Si nitride Si-N bond cleavage by HF2⁻ (Si(NH2)2(OH)-NHSiH3 cluster, aqueous phase) (6 extra explicit H2O, [etchant] = 1 M, associative pathway) was studied in ωB97M-V/SMD//B3LYP-D4 (remark: this method missed its lab check), where its G_rel of the product complex (25 °C, reference: infinitely separated reactants) equals -63.6 kJ/mol. Nb incorporated on the Zr sublattice paired with Hf incorporated on the Zr sublattice in monoclinic zirconium(IV) oxide (charge +1, atom: Nb with 7 O at 1.92 to 2.28 Å, part of the defect) was studied in HSE06 ΔSCF on r²SCAN geometries (remark: such values missed their lab check, which had only other elements), where its Nb 3d binding energy minus that of niobium substituting for zirconium in charge state +1 equals -0.01 eV. Within r²SCAN, TiO2 (titanium(IV) oxide) (I41/amd) (anatase, tension in the [100] direction, remaining stresses allowed to relax) (remark: past the first instability in r2SCAN) is found to have a tensile Cauchy stress σ at a strain of 5% of 11.3 GPa, a tensile Cauchy stress σ at a strain of 7.5% of 15.8 GPa, a tensile Cauchy stress σ at a strain of 10% of 19.3 GPa, a tensile Cauchy stress σ at a strain of 12.5% of 22.0 GPa, a tensile Cauchy stress σ at a strain of 15% of 23.7 GPa and a tensile Cauchy stress σ at a strain of 17.5% of 24.8 GPa. The band of the Mo-O stretch of O bonded to two Co and Mo (one mode per cell) at the reacting site after the step MoO2Cl2 → MoO2Cl* + Cl* on uncovered (0001) face of cobalt (computational cell 0.8 nm² in area) was studied in rev-vdW-DF2 (remark: the product may have lower forms), where its mean length of the bonds involved in the stretch equals 1.843 Å. Within r²SCAN, interstitial H in amorphous Ga-Sn-Zn oxide (Ga:Sn:Zn = 1:2:4) (charge -1, as a hydroxyl whose O is bonded to Zn at 1.99 Å, Sn at 2.05 Å, with the next O 1.71 Å from H) (remark: a learned potential made the glass; this method's wavenumbers just missed their lab check) is found to have an ω(O-H), harmonic stretch of 3383 cm-1, an O–H bond length of 0.980 Å and a Bader atomic charge of H of 0.62 e. A random distribution of Ir on the Ti sublattice of TiSi2 (titanium disilicide) (Fddd) (Ti-site fraction 9%, overall site fraction 2.9/100) was studied in PBEsol, where its theoretical density equals 4.71 g cm⁻³ and its volume dilatation referred to a perfect lattice of as many sites (uncertain by no less than 0.5 percentage points) equals -0.7 %. CHCC(ads) → CCC(ads) + H(ads) on CoSi2(110) with mixed Co/Si termination was studied in rev-vdW-DF2 (remark: not checked against measurements), where its reaction energy E_rxn, non-interacting separate adsorbates equals 0.86 eV. the gas-phase ligand exchange Ni(acac)2 + Al(CH3)3 → Ni(acac)(CH3) + Al(acac)(CH3)2 (acac: acetylacetonate) was studied in ωB97X-D3(BJ), where its Al–C interatomic distance for the bond undergoing reaction in the second reactant equals 1.96 Å, its Mayer bond order of the reacting Al-C bond in the second reactant equals 1.05 and its net atomic charge of Al in the second reactant from Hirshfeld analysis equals 0.59 e.